Calculated properties

Calculations on ordered MgTiIrIn<sub>0.5</sub>Al<sub>0.5</sub> (space group P-4m2) ((001) biaxial strain, ε = -0.5%) with PBEsol yield a calculated VBM–CBM gap of 0.76 eV.